DFT results

Q: What does HSE06 give for orthorhombic Ti₃B₄ (space group Immm, no. 71)?
A: The electronic DOS in a window of about ±0.4 eV centered on the Fermi energy is 0.251 states/eV per atom.

Task: estimate the r2SCAN result for Rh_Ni⁰ in tetragonal RhPtNi₂Ge₂ (space group P4mm, no. 99) (24-atom supercell).
Answer: electronic DOS in a window of about ±0.4 eV centered on the Fermi energy 0.511 states/eV per atom

Q: What does LDA give for Sr3Cu4As4 (space group P-3m1)?
A: The electronic DOS in a window of about ±0.4 eV centered on the Fermi energy is 0.374 states/eV per atom.

Task: estimate the LDA result for triclinic Cr₃OsS₄ (space group P-1, no. 2).
Answer: electronic DOS in a window of about ±0.4 eV centered on the Fermi energy 0.551 states/eV per atom

Q: What does r2SCAN give for trigonal ordered Ba₀.₂₅Ca₀.₇₅Al₂ (space group P3m1, no. 156)?
A: The electronic DOS in a window of about ±0.4 eV centered on the Fermi energy is 0.461 states/eV per atom.

Task: estimate the r2SCAN result for Hf4InN3 (space group P63/mmc).
Answer: electronic DOS in a window of about ±0.4 eV centered on the Fermi energy 0.230 states/eV per atom

Task: estimate the HSE06 result for Pb substituting for Ni in ZrNi2Si2 (space group I4/mmm) (1 in 10).
Answer: electronic DOS in a window of about ±0.4 eV centered on the Fermi energy 0.295 states/eV per atom

Q: What does optB88-vdW give for tetragonal BaMg₂PtSi (space group I4mm, no. 107)?
A: The electronic DOS in a window of about ±0.4 eV centered on the Fermi energy is 0.435 states/eV per atom.

Q: What does HSE06 give for Al substituting for Ga (14-fold site) in YRuGa3 (space group Pm-3m) (1 in 18)?
A: The electronic DOS in a window of about ±0.4 eV centered on the Fermi energy is 0.333 states/eV per atom.

Task: estimate the r2SCAN result for a neutral Y-on-La antisite (site 3 of 5) in La12Y3Sc (space group P4/mmm) (32-atom cell).
Answer: electronic DOS in a window of about ±0.4 eV centered on the Fermi energy 1.433 states/eV per atom

Q: What does HSE12 give for trigonal diplatinum silicide (space group P31m, no. 157)?
A: The electronic DOS in a window of about ±0.4 eV centered on the Fermi energy is 0.126 states/eV per atom.

Q: What does HSE06 give for orthorhombic Ni₅Hg (space group Cmmm, no. 65) (remark: doubtful: the cell isn't fully relaxed)?
A: The electronic DOS in a window of about ±0.4 eV centered on the Fermi energy is 0.312 states/eV per atom, the electron spin polarization in an energy window around EF is -24.96 % and the maximum atom-resolved spin moment is 1.022 Bohr magnetons.

Task: estimate the vdW-DF-C09 result for sodium at the scandium position (15-fold site) in Ge3 Sc5 (space group P6$_{3}$/mcm, hexagonal) (on 1 of 20 sublattice sites).
Answer: electronic DOS in a window of about ±0.4 eV centered on the Fermi energy 0.663 states/eV per atom

Q: What does r2SCAN give for Na_Al (site 2 of 3) in orthorhombic FeAl₆ (space group Cmcm, no. 63) (on 1 of 24 sublattice sites)?
A: The electronic DOS in a window of about ±0.4 eV centered on the Fermi energy is 0.282 states/eV per atom.

Task: estimate the r²SCAN+rVV10 result for Ge_Te⁰ (site 2 of 2) in monoclinic La₆GeBi₂Te₃ (space group C2/m, no. 12) (36-atom supercell).
Answer: electronic DOS in a window of about ±0.4 eV centered on the Fermi energy 0.321 states/eV per atom

Task: estimate the r2SCAN result for P_In in Bi2Te3-type diindium tritelluride (space group R-3m, no. 166) (on 1 of 14 sublattice sites).
Answer: electronic DOS in a window of about ±0.4 eV centered on the Fermi energy 0.131 states/eV per atom

Q: What does HSE06 give for orthorhombic Hf₂ZrPt₃Al₃ (space group Amm2, no. 38) (remark: doubtful: the cells may differ in a second way, such as a distortion that only some of them made, so their differences needn't come from the stated change)?
A: The electronic DOS in a window of about ±0.4 eV centered on the Fermi energy is 0.482 states/eV per atom.

Task: estimate the HSE06 result for Mg14ZrAl (space group Amm2).
Answer: electronic DOS in a window of about ±0.4 eV centered on the Fermi energy 0.396 states/eV per atom

Q: What does HSE06 give for Hf3In5 (space group Cmmm)?
A: The electronic DOS in a window of about ±0.4 eV centered on the Fermi energy is 0.426 states/eV per atom.

Q: What does HSE12 give for Pt substituting for Ru in MgSc3Ru2 (space group P4/mmm) (1 in 8)?
A: The electronic DOS in a window of about ±0.4 eV centered on the Fermi energy is 0.362 states/eV per atom.

Task: estimate the MS-PBEl result for a neutral N interstitial in ZrPd2Si2 (space group I4/mmm) (25-atom cell).
Answer: electronic DOS in a window of about ±0.4 eV centered on the Fermi energy 0.430 states/eV per atom

Q: What does PBEsol give for N substituting for C (site 2 of 2) in Hf4Ti2Al3C3 (space group C2/c) (1 in 6)?
A: The electronic DOS in a window of about ±0.4 eV centered on the Fermi energy is 0.357 states/eV per atom.

Q: What does HSE06 give for Pt_Fe in orthorhombic Sc₃FeC₃ (space group Cmcm, no. 63) (on 1 of 4 sublattice sites)?
A: The electronic DOS in a window of about ±0.4 eV centered on the Fermi energy is 0.258 states/eV per atom, the electron spin polarization in an energy window around EF is 35.06 %, the total spin moment ms of the cell is 6.183 Bohr magnetons and the maximum atom-resolved spin moment is 2.519 Bohr magnetons.

Task: estimate the r2SCAN result for Al_Ga in hexagonal V₄NiGaC₂ (space group P-6m2, no. 187) (on 1 of 4 sublattice sites).
Answer: electronic DOS in a window of about ±0.4 eV centered on the Fermi energy 0.583 states/eV per atom